Computed values

r2SCAN shifted to the HSE06 gap gives CuCd$_2$(PO$_4$)$_2$ (P-1, No. 2) a refractive index extrapolated to infinite wavelength of 1.71, a high-frequency dielectric constant ε$_∞$ of 2.92, a n(589 nm) of 1.73, a zero-frequency electronic birefringence Δn(0) of 0.097, a birefringence (λ = 589 nm) of 0.111 and an Abbe number of 46.

r2SCAN+U shifted to the HSE06 gap predicts that RbGaUBr$_6$ (P-31c, No. 163) has a refractive index extrapolated to infinite wavelength of 1.80, a high-frequency dielectric constant ε$_∞$ of 3.24, a n(589 nm) of 1.86, a zero-frequency electronic birefringence Δn(0) of 0.062, a birefringence (λ = 589 nm) of 0.086 and a lowest photon energy with direct absorption coefficient α$_{dir}$ ≥ 1 μm⁻¹ of 2.65 eV.

r2SCAN+U+rVV10 shifted to the HSE06 gap gives KLi$_2$TiCl$_6$ (P-1, No. 2) a refractive index extrapolated to infinite wavelength of 1.68, a high-frequency dielectric constant ε$_∞$ of 2.84, a n(589 nm) of 1.72, a zero-frequency electronic birefringence Δn(0) of 0.031, a birefringence (λ = 589 nm) of 0.039 and a lowest photon energy with direct absorption coefficient α$_{dir}$ ≥ 1 μm⁻¹ of 2.95 eV.

r2SCAN shifted to the HSE06 gap predicts that Cs$_2$RbHfOF$_5$ (I4mm, No. 107) has a refractive index extrapolated to infinite wavelength of 1.55, a high-frequency dielectric constant ε$_∞$ of 2.39, a n(589 nm) of 1.56, a zero-frequency electronic birefringence Δn(0) of 0.054, a birefringence (λ = 589 nm) of 0.058 and an Abbe number of 67.

r2SCAN+U shifted to the HSE06 gap predicts that CoVO$_3$ (P-1, No. 2) has a refractive index extrapolated to infinite wavelength of 2.37, a high-frequency dielectric constant ε$_∞$ of 5.62, a n(589 nm) of 2.50, a zero-frequency electronic birefringence Δn(0) of 0.278, a birefringence (λ = 589 nm) of 0.330 and an Abbe number of 11.

r2SCAN+rVV10 shifted to the HSE06 gap gives Rb3Ta2AsS11 (Cc) a refractive index extrapolated to infinite wavelength of 2.36, a high-frequency dielectric constant ε$_∞$ of 5.56, a n(589 nm) of 2.53, a zero-frequency electronic birefringence Δn(0) of 0.223, a birefringence (λ = 589 nm) of 0.308 and an Abbe number of 8.5.

r2SCAN+U+rVV10 shifted to the HSE06 gap gives TlCoIrCl6 (C2) a refractive index extrapolated to infinite wavelength of 1.97, a high-frequency dielectric constant ε$_∞$ of 3.88, a n(589 nm) of 2.03, a zero-frequency electronic birefringence Δn(0) of 0.011, a birefringence (λ = 589 nm) of 0.013 and an Abbe number of 20.

r2SCAN+rVV10 shifted to the HSE06 gap predicts that CaAgScTe3 (Cmcm) has a refractive index extrapolated to infinite wavelength of 3.14, a high-frequency dielectric constant ε$_∞$ of 9.88, a n(589 nm) of 3.92, a zero-frequency electronic birefringence Δn(0) of 0.074, a birefringence (λ = 589 nm) of 0.443 and a lowest photon energy with direct absorption coefficient α$_{dir}$ ≥ 1 μm⁻¹ of 1.28 eV.

r2SCAN shifted to the HSE06 gap gives Rb3PuF7 (Cm) a refractive index extrapolated to infinite wavelength of 1.44, a high-frequency dielectric constant ε$_∞$ of 2.07, a n(589 nm) of 1.45, a zero-frequency electronic birefringence Δn(0) of 0.012, a birefringence (λ = 589 nm) of 0.013 and an Abbe number of 72.

r2SCAN shifted to the HSE06 gap gives BiTi$_4$S$_8$ (C2, No. 5) a refractive index extrapolated to infinite wavelength of 3.57, a high-frequency dielectric constant ε$_∞$ of 12.8, a n(589 nm) of 3.33, a zero-frequency electronic birefringence Δn(0) of 0.875, a birefringence (λ = 589 nm) of 1.239 and a lowest photon energy with direct absorption coefficient α$_{dir}$ ≥ 1 μm⁻¹ of 1.07 eV.

r2SCAN shifted to the HSE06 gap gives melilite-type Nd$_2$Be$_2$SiO$_7$ a refractive index extrapolated to infinite wavelength of 1.82, a high-frequency dielectric constant ε$_∞$ of 3.32, a n(589 nm) of 1.84, a zero-frequency electronic birefringence Δn(0) of 0.028, a birefringence (λ = 589 nm) of 0.029 and an Abbe number of 60.

r2SCAN+rVV10 shifted to the HSE06 gap gives Na$_2$MgPo$_2$ (Ibam, No. 72) a refractive index extrapolated to infinite wavelength of 2.46, a high-frequency dielectric constant ε$_∞$ of 6.04, a n(589 nm) of 2.81, a zero-frequency electronic birefringence Δn(0) of 0.042, a birefringence (λ = 589 nm) of 0.046 and a lowest photon energy with direct absorption coefficient α$_{dir}$ ≥ 1 μm⁻¹ of 1.92 eV.